Simulation summary

- Zr4NiPd3Bi4 (Fmm2): r2SCAN+rVV10 E_f -0.46 eV/atom
- CBr2Te4 (Pna2_1): r²SCAN (remark: doubtful: it includes the strain energy of another functional's geometry) E_f 0.10 eV/atom
- ordered NbSe0.75S1.25 (Cm), Cm ordering, 58% unlike pairs: PET-MAD-S 1.6 (machine-learned potential) (remark: doubtful: it includes the strain energy of another functional's geometry) E_f -1.11 eV/atom
- Pt3Tl7 (Im-3m): MACE-MPA-0 (machine-learned potential) E_f -0.06 eV/atom
- Ti3Ta3Si4 (Amm2): HSE06 (remark: doubtful: it includes the strain energy of another functional's geometry) E_f -0.83 eV/atom
- Sc4Si2N (I4/mmm): HSE06 (remark: doubtful: it includes the strain energy of another functional's geometry) E_f -1.11 eV/atom
- CoGe4 (P3121): r2SCAN+rVV10 E_f 0.06 eV/atom
- Pd2SnSb (Amm2): LDA (remark: doubtful: it includes the strain energy of another functional's geometry) E_f -0.42 eV/atom
- MgSn2As2 (R-3m): r2SCAN+D3(BJ) (remark: doubtful: it includes the strain energy of another functional's geometry) E_f -0.28 eV/atom
- Ni2N (Pbcn): SevenNet-0 (machine-learned potential) (remark: doubtful: it relaxed to a cell whose proportions differ from the given one's by over 8%) E_f 0.09 eV/atom
- ordered CaZn2Al0.5Ga1.5 (C222): r²SCAN E_f -0.36 eV/atom
- ordered Sc3Zn0.5Hg0.5N (R32): HSE06 (remark: doubtful: it includes the strain energy of another functional's geometry) E_f -1.17 eV/atom
- W2MoSe4Te2 (P3m1): vdW-DF-C09 (remark: doubtful: it includes the strain energy of another functional's geometry) E_f -0.36 eV/atom
- Ni8As2P (C2/m): SOGGA (remark: doubtful: it includes the strain energy of another functional's geometry) E_f -0.37 eV/atom
- ordered Ga0.4Al0.6P0.2As0.8 (Imm2): PET-OMat-S (machine-learned potential) E_f -0.44 eV/atom
- Fe5Pt4Ni (Pmmm): PBEsol E_f -0.18 eV/atom
- ordered WPtS1.5Se2.5 (Pm): LDA E_f -0.48 eV/atom
- Ca4Ni4AlCd (Pmmm): PET-OMat-S (machine-learned potential) E_f -0.26 eV/atom
- YNi4InAl2 (R-3m): MACE-MPA-0 (machine-learned potential) E_f -0.40 eV/atom
- ScFeMo4 (C2/m): PET-OMat-S (machine-learned potential) E_f 0.16 eV/atom
- Sr3Sb2P (P-62m): GAM E_f -0.58 eV/atom
- CdSnO2Br2 (P4mm): r2SCAN+rVV10 E_f -1.19 eV/atom
- Mo2RuTe4 (P-1): HSE06 E_f -0.42 eV/atom
- AlB7P6As2 (P3m1): PBEsol E_f -0.23 eV/atom
- GeSb2Se2Te2 (R-3m): PET-OMAD-S (machine-learned potential) E_f -0.02 eV/atom
- WIr2Ga (P4/mmm): vdW-DF-cx E_f -0.36 eV/atom
- Ag3In2 (Fddd): PBEsol E_f 0.02 eV/atom
- Ta2ReTe3S3 (Cm): r2SCAN+D3(BJ) E_f -0.65 eV/atom
- MgMo5S8 (F-43m): PBEsol E_f -0.67 eV/atom
- MnNi2Li (Fm-3m): r²SCAN E_f -0.08 eV/atom
- CrZr2NbN4 (C2/m): BLYP (remark: doubtful: it includes the strain energy of another functional's geometry) E_f -1.31 eV/atom
- CaIn2Se4 (P-42m): PBEsol+D3(BJ) E_f -0.78 eV/atom